an As vacancy with added H near the interface of Al2O3 on In-terminated InAs(001), 2.0 Å into the InAs from interface 1, the upper cation-terminated (001) face of InAs against Al2O3 by TASK (remark: one site in one model; shallow levels aren't counted; the passivant doesn't stay bonded at the defect; includes a wider rearrangement of the stack; its depth differs with its charge) → stable charge with the Fermi level at the VBM of InAs 2 e, stable charge with the Fermi level at the CBM of InAs -2 e
F/Mo(100) at a coverage of 2.5 atoms/nm², recoil ejection of MoF from the surface, kick along the outward normal to the group MoF as a whole with ligands that it shared with its neighbours, which has 9 Mo-Mo and 1 F-Mo bonds to the surface and whose Mo lies 1.67 Å below the highest atom, 0.79 nm² cell at 0 K by PBEsol on r²SCAN geometries (remark: the same calculation in r2SCAN missed its lab check on differences between elements' cohesive energies) → frozen-atom removal energy (to take neutral MoF far away with every atom frozen) 8.76 eV
BN (space group F-43m), recoiling N atom, bonded to 4 B, 184-atom cell at 0 K, kicked about 3° off [100], 52° from pointing at a bonded neighbour, on a line that passes 0.2 Å from the N atom 3.6 Å ahead, one trajectory after a recoil of 29.7 eV by r²SCAN molecular dynamics → number of vacant B sites left 0.00, number of vacant N sites left 1, number of atoms left out of place (interstitial, shifted or on another element's site) 2, number of atoms that took a like atom's site 0.00, final distance of the struck atom from its site 3.0 Å
Ta(110) (clean surface), ordered monolayer of the phosphonic acid C6H2F5O3P (R-PO(OH)2 → RPO3H* + ½ H2, R = pentafluorophenyl), 3.26 molecules per nm², 2 per cell by BEEF-vdW on rev-vdW-DF2 geometries (remark: not checked against measurements) → reaction energy per molecule (from the uncoated surface and the gas, negative if favourable) -3.11 eV, work function of the uncoated surface 4.99 eV
bare tetragonal SrTiO3(001), TiO2-ended, ordered monolayer of the phosphonic acid C12H27O3P (R-PO(OH)2 → RPO3H* + H*, R = dodecyl, H* on a surface anion), 4.95 molecules per nm², 3 per cell by r²SCAN+rVV10 on rev-vdW-DF2 geometries (remark: not checked against measurements; a proton has passed between the heads, so the equation gives their average form) → reaction energy per molecule (from the uncoated surface and the gas, negative if favourable) -3.68 eV
Ti (space group P63/mmc), free-standing [10-10] NW (diameter 0.59 nm), 8 atoms per repeat by RPBE on rescaled r²SCAN geometries (remark: partly reconstructed from the ideal cut) → largest atomic magnetic moment 0.55 μB, lowest atomic magnetic moment (negative if opposed to the largest) -0.50 μB, net sum of the atomic magnetic moments (per 8-atom cell) 0.97 μB
gaseous Co(SiH3)(CO), name: carbonyl(silyl)cobalt by binary-encounter-Bethe (BEB) theory on G0W0 levels//ωB97X-D3(BJ) (remark: not checked against measurements) → total electron-impact ionization cross section at 70 eV 11.8 Å², total electron-impact ionization cross section at 100 eV 11.6 Å², total electron-impact ionization cross section at 200 eV 9.71 Å², total electron-impact ionization cross section at 500 eV 6.11 Å², total electron-impact ionization cross section at 1000 eV 3.84 Å²
Ga7AlAs8 (space group F-43m), In dopant on a Ga site (In(Ga)), an ordered alloy, on the 24g site with 4 As neighbours at a mean 2.46 Å, with the pure elements as reservoirs by r²SCAN with HSE06 band edges (remark: not checked against measurements) → formation energy with Fermi level in mid gap 0.30 eV, most stable charge with Fermi level in mid gap 0.00 e
O/Al(111) at a coverage of 7.3 atoms/nm², recoil ejection of Al from the surface, kick along the outward normal to the Al atom, which has 8 Al-Al and 2 Al-O bonds to the surface and lies 0.70 Å below the highest atom, 0.83 nm² cell at 0 K, one trajectory after a recoil of 7.078 eV by r²SCAN molecular dynamics → greatest force pulling the Al back 2.25 eV/Å, rise of the Al at the greatest force 2.23 Å, angle of its flight from the normal (as the Al comes clear) 28 degrees, kinetic energy of its lateral motion (as the Al comes clear) 0.12 eV, kinetic energy of the slab (as the Al comes clear) 0.63 eV, largest displacement in the slab (as the Al comes clear) 1.03 Å
Rh (space group Fm-3m), Cu_Rh-C_i pair, 108-site supercell by DFT (r2SCAN) → Cu-C distance (in the most stable configuration found) 3.32 Å
polar o-HfO2 with 3.12% of the cations replaced by Be and 1.56% of the O sites left vacant as compensation, (001) film at 0% biaxial strain, one quasi-random Hf31BeO63 cell, uniform polarization reversal with oxygen crossing the cation planes, through Pbcm by HSE06 on r²SCAN+rVV10 geometries → theoretical band gap (at the transition state) 4.89 eV
C on Si's site with added H near the interface of SiO2 on Si0.75Ge0.25(001) strained to Si, 3.5 Å into the Si0.75Ge0.25 from interface 1 by hybrid DFT (HSE06) (remark: one site in one model) → net spin moment (charge state -1) 0.00 μB
HI* → H* + I* on Cl-precovered Ru(0001) (6.9 Cl/nm²), 1.02 nm² cell by optB88-vdW//rev-vdW-DF2 (remark: the same calculation in rev-vdW-DF2 missed its lab check on clean surfaces' barriers) → activation barrier from the adsorbed reactant 0.22 eV, reverse activation barrier from the separately adsorbed products 1.36 eV
polar orthorhombic (Pca21) HfO2 with In on 6.25% of the cation sites and compensating vacancies on 1.56% of the O sites, (001) film at -2% biaxial strain, one quasi-random Hf30In2O63 cell, uniform polarization reversal with the polar and spacer layers swapping roles by DFT (r2SCAN) (remark: the same calculation in r2SCAN+rVV10 missed its lab check; real films switch at far lower fields) → intrinsic coercive field from the path's steepest slope (forward) 16.2 MV/cm, intrinsic coercive field from the path's steepest slope (backward) 15.0 MV/cm
a-InGaZnO4 with OH coverage of 6.9 nm⁻², surface Zn atom (bonded to 5 O; 3.2 Å below the adsorbate-free surface's top heavy atom) beside the adsorbed product of the step O-H* + O-AlMeCl* → (O)2AlCl* + CH4 (earlier: AlMe2Cl monomer binds at O-H and loses Me as CH4), coverage 0.86 per nm² by r²SCAN ΔSCF on r²SCAN+rVV10 geometries (remark: its lab check passed, but had no case like this; one small patch, and a learned potential made the glass; the surface is metastable, as it has a lower form; its calibration, in a metal, may not carry over; the product may have lower forms) → core-level Zn 2p3/2 binding energy (from the vacuum level of the adsorbate-free surface, calibrated to one measured line) 1026.06 eV
unsupported GaN(100) film (NaCl structure, Fm-3m, 8 cation layers), 2×2 cell, with 2 HF taken up on each face per 36 Å² cell by PBEsol on r²SCAN+rVV10 geometries (remark: not checked against measurements; the film left that phase as it relaxed, and what it became depends on the search) → excess energy per surface area (mean of both faces, relative to the crystal and free HF at 0 K) -4.934 J/m², energy relative to the bulk wurtzite (P63mc) phase and free HF at 0 K 188.5 meV per cation, energy change from the bare film (per HF taken up, negative if favorable) -6.640 eV
one Pt atom on free-standing single-layer trigonal-prismatic (1H) MoS2 with one top-face S vacancy, at 4% biaxial tensile strain, at the transition state for passing through by r²SCAN+rVV10 → deformation energy of the sheet 2.95 eV
non-crystalline In–Ga–Zn oxide with [In]:[Ga]:[Zn] = 3:2:1, O atom (neighbours Ga at 1.86 Å (which has 4 O), In at 2.16 Å (5 O), In at 2.46 Å (6 O); 2.06 Å from the defect) at an O vacancy (charge +2; the missing O was bonded to 2 In and 1 Ga; nearest metals Ga at 2.1 Å, In at 2.4 Å, In at 2.4 Å, In at 3.5 Å and Ga at 3.7 Å) by r²SCAN with half a core hole (remark: such values missed their lab check; a learned potential made the glass) → shift of the onset of the O K-edge absorption (relative to the same atom without the defect) -0.75 eV, shift of the centroid of the O K-edge absorption (relative to the same atom without the defect) -0.37 eV
2H-phase WSe2 (P63/mmc) with 2% Re-for-W substitution (dopant concentration 3.2×10²⁰ cm⁻³), bulk layered crystal, periodic array of neutral dopants, at the undoped r2SCAN+rVV10 lattice, site symmetry mm2, no spin-orbit coupling by LAK on r²SCAN+rVV10 geometries (remark: not checked against measurements; another form is close in energy, and other methods may prefer it) → shift of the valence band edge on doping (aligned at the host's cores) -0.014 eV, spectral weight kept by the valence band edge 98 %, share of the valence band edge on Re 1.6 %, spin splitting of the valence band edge (minority minus majority) 0.023 eV, shift of the conduction band edge on doping (aligned at the host's cores) 0.000 eV, spectral weight kept by the conduction band edge 86 %
fluorinated (10-10)-oriented wurtzite ZnO, fluorine areal density 11.9×10¹⁴ cm⁻², ligand transfer F* + WCl6 → Cl* + WFCl5, which hands Cl to a top Zn atom (originally bonded to 4 F and 1 O), 1.34 nm² cell by transition-state theory on r²SCAN+rVV10 (remark: this method missed its lab check on barriers; the surface is metastable, as it has a lower form) → log10 of the rate of crossing the barrier in s⁻¹ (from the gas at 1 Torr, per free site, 150 °C) 0.6, log10 of the rate of crossing the barrier in s⁻¹ (from the gas at 1 Torr, per free site, 250 °C) 0.6, log10 of the rate of crossing the barrier in s⁻¹ (from the gas at 1 Torr, per free site, 350 °C) 0.7, log10 of the rate constant of crossing the barrier in s⁻¹ (from the adsorbed state, 150 °C) 5.6, log10 of the rate constant of crossing the barrier in s⁻¹ (from the adsorbed state, 250 °C) 6.9, log10 of the rate constant of crossing the barrier in s⁻¹ (from the adsorbed state, 350 °C) 7.8
a shorted capacitor of wurtzite Al0.67Sc0.33N (0001) between Ti-ended TiN(111) electrodes, 8 cation planes thick, ordered alloy with zigzag chains of the rarer cation, rock-salt TiN strained to fit the film, abrupt single-domain model, with Ta in place of the metal of the electrode's first plane at its top interface, polarized toward the top interface by r²SCAN+rVV10 (remark: not checked against measurements; the electrode is strained by up to 5.6%) → shift of the top interface's electron barrier from the unmodified interface's -0.23 eV
fluorinated rutile GeO2(110) with 5.6 terminal and 5.6 bridging F per nm², etch step *GeF + HCl(g) → *GeF-Cl + H (on 1 O) (HCl splitting its H-Cl bond), 1.07 nm² cell by r²SCAN+rVV10 (remark: other bonds change too; sensitive to the slab's thickness; charges from the smooth valence density) → Bader charge of the reacting O atom at the transition state -1.24 e, Bader charge of the reacting Ge atom at the transition state 2.42 e, Bader charge of the reacting Cl atom at the transition state -0.34 e, Bader charge of the reacting H atom at the transition state 0.48 e
zinc-blende GaAs, vacancy-Te pair (Va(As)–Te(As)), net spin 1 μB at charge +1 and 0 μB at charge 0 by HISS (remark: one charge is never the lowest (negative U); one vibration describes it poorly; such values missed their lab check) → effective phonon energy (charge +1, along the +1/0 configuration coordinate) 10 meV, Huang Rhys factor (charge 0, from the geometry of charge +1) 49, effective phonon energy (charge 0, along the +1/0 configuration coordinate) 12 meV, emission width at 0 K (electron capture at charge +1) 0.10 eV
beta-Ga2O3 (space group C2/m), Sn on Ga's site next to a vacancy of Ga, charge 0, spin 1, on the Ga site with 4 O at a mean 1.84 Å and the Ga site with 4 O at a mean 1.84 Å, about C2h symmetry, nucleus: Ga with 6 O at 1.92 to 2.08 Å, 1.98 Å from the atom with the most spin, mean of 4 alike by hybrid DFT (HSE06) (remark: the isotropic part lacks core polarization) → isotropic ⁶⁹Ga hyperfine coupling a -41.8 MHz, axial ⁶⁹Ga hyperfine coupling b (A∥ = a + 2b) -0.28 MHz
beta-Si3N4 (space group P63/m), Ti-P pair (Ti(Si)–P(Si)), charge +1, atom: P with 4 N at 1.62 to 1.67 Å, part of the defect by PBEsol ΔSCF on r²SCAN geometries (remark: such values missed their lab check, which had only other elements) → core-level P 2p binding-energy shift (relative to P on Si's site at charge +1) -0.22 eV
m-ZrO2, N interstitial (N(i)), net spin 1 μB at charge 0 and 0 μB at charge -1, in a metastable form at charge 0 by hybrid DFT (HSE06) (remark: one charge is never the lowest (negative U); such barriers missed their lab check, and real ones can be far lower) → classical capture barrier from the configuration-coordinate curves (electron capture at charge 0) 0.38 eV, Marcus capture barrier (electron capture at charge 0) 0.27 eV
clean anatase TiO2(101) surface, surface Ti atom (bonded to 5 O, and to F of the adsorbate; 0.5 Å below the adsorbate-free surface's top heavy atom; one of 2 alike) beside reacted NF3 (split into NO (with O from the slab, with no bond to the surface) and 3 × F (on Ti)), coverage 0.86 per nm² by r²SCAN+rVV10 (remark: other products may be lower) → shortest bond length Ti-O 1.82 Å, longest bond length Ti-O 2.11 Å, bond length Ti-F (to the adsorbate) 1.81 Å
corundum (Al2O3), Zr-Mg pair (Zr(Al)–Mg(Al)), charge +1, spin 1/2, about C1 symmetry by hybrid DFT (HSE06) → net spin on all the Al atoms -0.02 electrons, net spin on all the Mg atoms 0.01 electrons, net spin on all the O atoms 1.02 electrons, net spin on all the Zr atoms 0.00 electrons
monoclinic HfO2 (space group P21/c), W on Hf's site next to a vacancy of Hf, net spin 1 μB at charge +1 and 0 μB at charge 0, in a metastable form at charge 0 by HISS + one-dimensional multiphonon theory with HSE06 coupling (remark: one charge is never the lowest (negative U); the host also self-traps holes; from an extrapolated curve; near or past the s-wave limit, so it only shows fast capture; depends on where the coupling is taken; such values missed their lab check badly, and real capture can be far faster) → direct multiphonon capture cross-section at 300 K (hole capture at charge 0) 6.4e-15 cm²
aqueous Sc(OH)2(H2O)-OSc(OH)2(H2O) + H3PO4 reaction (Sc–O cleavage, Sc2O3 cluster model), 3 further explicit waters, etchant at 1 mol/L, a path on which the metal first binds the new group by LC-ωPBE-D3(BJ)/SMD//B3LYP-D4 (remark: this method missed its lab check; a structure keeps a stray imaginary mode; includes the metal's uptake of water; the metal may hold too few waters; forms with a further bridge, which can be much lower, were left out) → Gibbs energy of the reactant complex relative to the separated reactants (25 °C) -114.6 kJ/mol
HfSiO4 (space group I41/amd), Y on Hf's site next to interstitial H, in its lowest form at each charge by hybrid DFT (HSE06) (remark: the supercell may bias an open shell's anisotropy; not checked against measurements) → lowest principal value of the elastic dipole (positive if it expands the crystal) (charge +1, Fermi level at the valence band top) 12.0 eV, middle principal value of the elastic dipole (positive if it expands the crystal) (charge +1, Fermi level at the valence band top) 16.7 eV, highest principal value of the elastic dipole (positive if it expands the crystal) (charge +1, Fermi level at the valence band top) 17.6 eV
MgF2(110), reaction Mg(CH3COO)* + F* → Mg vacancy + MgF(CH3COO)(g) at a top Mg atom (originally bonded to 5 F), 1.58 nm² cell by RPBE//r²SCAN+rVV10 (remark: not checked against measurements) → desorption energy of the etch product 3.95 eV